SnGe4Si7 in Cm by SevenNet-0 (machine-learned potential) (remark: without LO-TO splitting) -> highest zone-center phonon 394 cm⁻¹
ordered Ta0.5Nb0.5C in P-6m2, [11-20] axis strained uniaxially by +3% by DFT-PBEsol -> density of states within about 0.2 eV of the Fermi level 0.442 states/eV per atom, mean Fermi velocity 5.984 10⁵ m/s, uniaxial stress, positive in tension 2.307 GPa